Simulation summary

Formula, Space group, Case, Theory, Remark, Result
second transition state for Ga–O bond cleavage in Ga(OH)₂(H₂O)-OGa(OH)₂(H₂O) (Ga₂O₃ cluster model) by HBr in aqueous solution, -, "3 further explicit waters, etchant at 1 mol/L, its parts already together, a path on which the metal first binds the new group; at this point: Ga-O breaks", B3LYP-D4/C-PCM, -, d(Ga–O) for the bond to the leaving group 2.693 Å; magnitude of the unstable-mode frequency 83 cm^-1
Sc(CH3NCH2)(N(CH3)2)2 adsorbed on Sc/Si-terminated ScSi(010) (axes c < a < b), -, -, RPBE//rev-vdW-DF2, the same calculation in rev-vdW-DF2 missed its lab check; the program warned about an electronic state, "reaction energy to form it from solid scandium and gaseous CH₄, NH₃ and H₂ 4.07 eV"
reaction of adsorbed cyclo[C(CHCH₂)CHCHCHCH] with adsorbed O to adsorbed cyclo[C(CHCH)CHCHCHCH] and OH on Ru(0001), -, -, r2SCAN+rVV10//rev-vdW-DF2, the same calculation in rev-vdW-DF2 missed its lab check, activation energy Ea (reference: reactants adsorbed separately) 1.76 eV
rutile modification of TiO₂, -, "(110) film strained 25% of the way to the lattice of MoO2, space group Imma, the ideal rutile cell's axes a ≤ b", DFT-LDA, the same calculation in PBEsol on the r2SCAN+rVV10 structure missed its lab check, optical dielectric constant along the a axis 7.23; high-frequency dielectric constant along b 7.23; ε∞ along c 8.82
amorphous SiCN:H dielectric whose H atomic fraction is 21% (represented by Si₄₆N₃₂C₂₆H₂₈), -, "one Ar atom, at one cell's lowest site, centred 2.54 Å from the nearest atom of the undisturbed glass, closest contact Ar to H 2.57 Å, at rest", r2SCAN+rVV10, the glass is a bond-switching model, Ar Bader charge -0.01 e; greatest distance moved by any atom of the glass 0.04 Å; ΔE_strain of the amorphous host 0.00 eV
wurtzite zinc oxide, "P6₃mc, No. 186", "substitutional Rh impurity at the Zn site (Rh_Zn), with the pure elements as reservoirs", rev-vdW-DF2 with HSE06 band edges, not checked against measurements, E_form (EF at midgap) 3.90 eV; defect charge state q (EF at midgap) 2 e
H2S adsorbed on bare ZrN(100), -, "coverage 0.73 per nm², reacted: split into SH (on Zr) and H (on Zr), 1 S-H bond opened", rev-vdW-DF2, the same calculation in r2SCAN+rVV10 missed its lab check; other products may be lower, energy change on reactive adsorption of the gas-phase molecule (negative if exothermic) -1.89 eV
rhombohedral ZnInGaO₄ (indium gallium zinc oxide), "R3m, No. 160", "substitutional Mg impurity at the Ga site (Mg_Ga), ordered model, charge -1, no free-carrier scattering, 1e20 defects/cm³, averaged over directions", r2SCAN + T-matrix and Boltzmann transport, "this method missed its lab check on dopants that give free carriers; the defect's scattering is probably a little low; the real, disordered material conducts heat much less well", lattice thermal conductivity at 300 K with a boundary scattering length of 20 nm 5.48 W/m·K; lattice thermal conductivity at 300 K with a boundary scattering length of 100 nm 9.88 W/m·K; lattice thermal conductivity at 300 K with a boundary scattering length of 1000 nm 16.8 W/m·K
adsorbed layer of I atoms on Si-terminated tetragonal WSi₂(112), -, 1.24 nm² cell, rev-vdW-DF2, not checked against measurements; the surface itself rearranges, "adlayer formation energy per adsorbate at 5.6/nm², with gas-phase I2 as the reference state -1.41 eV; adlayer formation energy per adsorbate at 6.4/nm², with gas-phase I2 as the reference state -1.29 eV; adlayer formation energy per adsorbate at 7.2/nm², with gas-phase I2 as the reference state -1.20 eV; adlayer formation energy per adsorbate at 8.0/nm², with gas-phase I2 as the reference state -1.08 eV; adlayer formation energy per adsorbate at 8.8/nm², with gas-phase I2 as the reference state -0.89 eV; adlayer formation energy per adsorbate at 9.6/nm², with gas-phase I2 as the reference state -0.73 eV"
a-HfO₂ (6.7 OH/nm²), -, "reaction O-H* + Hf(MeCp)2Me(OMe) → O-Hf(MeCp)2Me* + MeOH (Hf(MeCp)2Me(OMe) = methoxo(methyl)bis(methylcyclopentadienyl)hafnium) at a full inhibitor layer of acetic acid (bound by AcOH + OH* → C2H3O2* + H2O; 6.7 per nm²), less one molecule per cell,, 1.19 nm² cell, gas at 10 Pa", transition-state theory on optB88-vdW//r2SCAN+rVV10, "not checked against measurements; a surface atom is drawn up, over an unknown barrier; an unconfirmed saddle; one patch of a glass that a learned potential made; other bonds change too; with estimated vibrations", "log10(net TOF / s⁻¹) at 150 °C, without competing reactions -9.6; log10(net TOF / s⁻¹) at 250 °C, without competing reactions -8.6; log10(net TOF / s⁻¹) at 350 °C, without competing reactions -7.9"
reaction Ta(N(CH3)2)5(NH3)* → Ta(N(CH3)2)5* + NH3* on N-terminated ε-TaN(10-11), -, -, RPBE//rev-vdW-DF2, this method puts whole depositions too far uphill, energy of reaction with all species adsorbed separately -2.49 eV
bare Mo(110) slab, -, "C atom (in C5H5; bonded to H and 2 C, and to 2 Mo of the surface; one of 4 alike) of the adsorbed product of the step RuCp2 → Ru(C5H5)* + C5H5*, coverage 0.89 per nm²", PBEsol ΔSCF on r2SCAN+rVV10 geometries, not checked against measurements; the product may have lower forms, "C 1s core-level shift relative to C bonded to H, 2 C and Ru in gas-phase RuCp2 (adsorbate-free surface's work function added) -1.09 eV"